{"formula": "gaseous RuBr3", "case": "name: ruthenium tribromide", "xc": "ωB97M-V//ωB97X-D3(BJ)", "remark": "not checked against measurements", "first vertical ionization energy [eV]": 9.40, "VEA [eV]": 3.25, "adiabatic electron affinity (AEA) [eV]": 3.95, "vertical detachment energy (VDE) of the anion [eV]": 4.38}